Computed values

At the HSE06 at r2SCAN's lattice level, H in an interstitial position paired with substitutional S on the N site in gallium mononitride (GaN) (q = 0, point group Cs) shows a d_min(H–Ga) at the defect of 1.621 Å.